{"compound": "Rh7Pt2", "space_group": "P-31m", "system": "(0001) surface, 19.8 Å film", "method": "mBEEF", "DOS within ~0.2 eV of EF [states/eV per atom]": 1.470}
{"compound": "Ti3PdNi2", "space_group": "P4/mmm", "system": "(110) surface, 7.9 Å film", "method": "DFT (PBEsol)", "DOS within ~0.2 eV of EF [states/eV per atom]": 1.257}
{"compound": "WMoIrAg", "system": "film with its surfaces parallel to the (001) planes, thickness: approx. 10 Å, indexing: ordered cell, substitution: Ru for outermost Mo", "method": "TM", "DOS within ~0.2 eV of EF [states/eV per atom]": 1.143}
{"compound": "Ba2Ag(10-10) slab", "space_group": "P-3m1", "system": "8.2 Å thin film", "method": "HSE06 hybrid DFT", "DOS within ~0.2 eV of EF [states/eV per atom]": 0.939}
{"compound": "LaPd2GeSb", "space_group": "P4/nmm", "system": "(110) surface, 6.7 Å film", "method": "r2SCAN meta-GGA", "DOS within ~0.2 eV of EF [states/eV per atom]": 0.739}
{"compound": "La3Mn2N5", "space_group": "Immm", "method": "DFT (PBEsol)", "remark": "not the ground state", "DOS within ~0.2 eV of EF [states/eV per atom]": 0.534, "degree of spin polarisation around EF [%]": 41.10, "maximum local spin moment [μ_B]": 1.699}
{"compound": "CaNiIn2(001) slab", "space_group": "Cmcm", "system": "11.3 Å thin film", "method": "r2SCAN meta-GGA", "DOS within ~0.2 eV of EF [states/eV per atom]": 0.625}
{"compound": "Co7Ga3", "space_group": "C2/m", "system": "(100) surface, 11.3 Å film", "method": "HSE06 hybrid DFT", "remark": "doubtful: the cells may differ in a second way, such as a distortion that only some of them made, so their differences needn't come from the stated change", "DOS within ~0.2 eV of EF [states/eV per atom]": 0.191, "degree of spin polarisation around EF [%]": 36.44, "maximum local spin moment [μ_B]": 2.042}
{"compound": "rock salt silver(I) fluoride(001) slab", "system": "12.2 Å thin film", "method": "DFT-LDA", "DOS within ~0.2 eV of EF [states/eV per atom]": 0.473}
{"compound": "Sc2InS(11-20) slab", "space_group": "R3m", "system": "3.5 Å thin film", "method": "r2SCAN meta-GGA", "DOS within ~0.2 eV of EF [states/eV per atom]": 1.103}
{"compound": "Sc4HfAl2", "space_group": "R-3m", "method": "HSE06 hybrid DFT", "DOS within ~0.2 eV of EF [states/eV per atom]": 0.661}
{"compound": "SrAg2Zn(11-20) slab", "space_group": "R-3m", "system": "6.8 Å thin film", "method": "r²SCAN+SOC", "DOS within ~0.2 eV of EF [states/eV per atom]": 0.455}
{"compound": "W2GeSi3(001) slab", "space_group": "P2_1/m", "system": "7.9 Å thin film", "method": "v2-sregTM", "DOS within ~0.2 eV of EF [states/eV per atom]": 0.456}
{"compound": "Heusler Rh2CuSn(110) slab", "space_group": "Fm-3m", "system": "4.3 Å thin film", "method": "DFT (PBEsol)", "DOS within ~0.2 eV of EF [states/eV per atom]": 1.215}
{"compound": "TaNb2Mo3(010) slab", "space_group": "Cmmm", "system": "9.2 Å thin film", "method": "HSE06 hybrid DFT", "DOS within ~0.2 eV of EF [states/eV per atom]": 0.582}
{"compound": "MgZn2-type KNa2(10-10) slab", "system": "19.0 Å thin film", "method": "HSE06 hybrid DFT", "DOS within ~0.2 eV of EF [states/eV per atom]": 0.470}
{"compound": "Ru2AlP", "space_group": "Cmcm", "method": "r2SCAN meta-GGA", "DOS within ~0.2 eV of EF [states/eV per atom]": 0.322}
{"compound": "ytterbium trialuminide", "system": "film with its surfaces parallel to the (311) planes, ~8 Å thick, outermost Al replaced by Ga", "method": "MS-PBEl", "DOS within ~0.2 eV of EF [states/eV per atom]": 0.454}
{"compound": "Ca3Ni2Sn4", "space_group": "C2/m", "method": "r2SCAN meta-GGA", "DOS within ~0.2 eV of EF [states/eV per atom]": 0.515}
{"compound": "VSn2Se6", "space_group": "C2/m", "method": "rev-vdW-DF2", "DOS within ~0.2 eV of EF [states/eV per atom]": 0.543, "degree of spin polarisation around EF [%]": 47.68, "maximum local spin moment [μ_B]": 0.867}
{"compound": "W2Mo(110) slab", "space_group": "I4/mmm", "system": "11.1 Å thin film", "method": "DFT (PBEsol)", "DOS within ~0.2 eV of EF [states/eV per atom]": 0.785}
{"compound": "AgAl3", "space_group": "Pmmn", "method": "DFT (PBEsol)", "DOS within ~0.2 eV of EF [states/eV per atom]": 0.300}
{"compound": "La2Rh2Au", "space_group": "Cmmm", "system": "(110) surface, 3.8 Å film", "method": "r²SCAN+SOC", "DOS within ~0.2 eV of EF [states/eV per atom]": 0.646}
{"compound": "Nb4Rh(11-20) slab", "space_group": "R-3m", "system": "9.1 Å thin film", "method": "HISS", "DOS within ~0.2 eV of EF [states/eV per atom]": 0.752}